Computed values

At the r2SCAN+rVV10 level, CsRbBr2 (P4/mmm, tetragonal) shows a mean Bader charge (Cs) of 0.82 e, a mean Bader charge (Rb) of 0.84 e and a mean Bader charge (Br) of -0.83 e.
According to r²SCAN, Na3Sc2(BO3)3 (R-3c, rhombohedral) has a mean Bader charge (Na) of 0.89 e, a mean Bader charge (Sc) of 2.15 e, a mean Bader charge (B) of 2.41 e and a mean Bader charge (O) of -1.58 e.
At the r²SCAN level, Nb6VRh (I4/mmm, tetragonal) shows a mean Bader charge (Nb) of 0.21 e, a mean Bader charge (V) of 0.32 e and a mean Bader charge (Rh) of -1.58 e.
At the r²SCAN level, Hf3Fe2In (P4/mmm, tetragonal) shows a mean Bader charge (Hf) of 1.15 e, a mean Bader charge (Fe) of -1.27 e and a mean Bader charge (In) of -0.90 e.
According to r2SCAN+rVV10, MgIn6Bi2 (C2/c, monoclinic) has a mean Bader charge (Mg) of 1.42 e, a mean Bader charge (In) of 0.01 e and a mean Bader charge (Bi) of -0.75 e.
At the r2SCAN+U level, PbCuHgO4 (Imma) shows a mean Bader charge (Pb) of 2.09 e, a mean Bader charge (Cu) of 1.22 e, a mean Bader charge (Hg) of 1.01 e and a mean Bader charge (O) of -1.08 e.
At the r2SCAN+rVV10 level, CoVTe4 (Pmn21) shows a mean Bader charge (Co) of 0.09 e, a mean Bader charge (V) of 1.13 e and a mean Bader charge (Te) of -0.30 e.
At the r²SCAN level, Fe3InSn5 (P6/mmm, hexagonal) shows a mean Bader charge (Fe) of -0.02 e, a mean Bader charge (In) of 0.36 e and a mean Bader charge (Sn) of -0.06 e.
According to r²SCAN, chursinite (Hg3AsO4) has a mean Bader charge (Hg) of 0.63 e, a mean Bader charge (As) of 2.79 e and a mean Bader charge (O) of -1.17 e.
At the r2SCAN+U level, thortveitite-type Mn2P2O7 (C2/m, monoclinic) shows a mean Bader charge (Mn) of 1.62 e, a mean Bader charge (P) of 3.90 e and a mean Bader charge (O) of -1.58 e.
At the r²SCAN level, EuIn4 (C2/m, monoclinic) shows a mean Bader charge (Eu) of 1.25 e and a mean Bader charge (In) of -0.31 e.
At the r²SCAN level, Rb2Bi2(SeO3)3F2 (Cm, monoclinic) shows a mean Bader charge (Rb) of 0.89 e, a mean Bader charge (Bi) of 2.13 e, a mean Bader charge (Se) of 2.02 e, a mean Bader charge (O) of -1.17 e and a mean Bader charge (F) of -0.79 e.
At the r2SCAN+rVV10 level, KEu2Cl6 (P-31m, trigonal) shows a mean Bader charge (K) of 0.88 e, a mean Bader charge (Eu) of 1.86 e and a mean Bader charge (Cl) of -0.77 e.
At the r²SCAN level, TiAgIn2 (P4/mmm, tetragonal) shows a mean Bader charge (Ti) of 1.12 e, a mean Bader charge (Ag) of -0.60 e and a mean Bader charge (In) of -0.26 e.
According to r²SCAN, CaRhPd (Imma) has a mean Bader charge (Ca) of 1.36 e, a mean Bader charge (Rh) of -0.69 e and a mean Bader charge (Pd) of -0.67 e.
At the r²SCAN level, La4CeN5 (I4, tetragonal) shows a mean Bader charge (La) of 1.75 e, a mean Bader charge (Ce) of 1.91 e and a mean Bader charge (N) of -1.78 e.
According to r²SCAN, SrRh2Ga2B (P4/mmm, tetragonal) has a mean Bader charge (Sr) of 1.36 e, a mean Bader charge (Rh) of -0.62 e, a mean Bader charge (Ga) of 0.00 e and a mean Bader charge (B) of -0.12 e.
At the r2SCAN+U level, NaPbCrF6 (P-31c, trigonal) shows a mean Bader charge (Na) of 0.90 e, a mean Bader charge (Pb) of 1.67 e, a mean Bader charge (Cr) of 2.05 e and a mean Bader charge (F) of -0.77 e.
At the r²SCAN level, EuIr2Ge2 (I4/mmm) shows a mean Bader charge (Eu) of 1.41 e, a mean Bader charge (Ir) of -0.84 e and a mean Bader charge (Ge) of 0.13 e.
According to r²SCAN, VFeRh4Zn2 (P4/mmm, tetragonal) has a mean Bader charge (V) of 1.29 e, a mean Bader charge (Fe) of 0.74 e, a mean Bader charge (Rh) of -0.69 e and a mean Bader charge (Zn) of 0.37 e.
At the r²SCAN level, La4Au3Al (Pmm2) shows a mean Bader charge (La) of 1.39 e, a mean Bader charge (Au) of -1.59 e and a mean Bader charge (Al) of -0.79 e.
At the r2SCAN+U level, MnSO3 (R-3, rhombohedral) shows a mean Bader charge (Mn) of 1.61 e, a mean Bader charge (S) of 2.61 e and a mean Bader charge (O) of -1.41 e.
At the r²SCAN level, Sc3Hf2 (C2/c, monoclinic) shows a mean Bader charge (Sc) of 1.08 e and a mean Bader charge (Hf) of -1.62 e.
At the r²SCAN level, Ta3Mo (P4/nmm, tetragonal) shows a mean Bader charge (Ta) of 0.20 e and a mean Bader charge (Mo) of -0.60 e.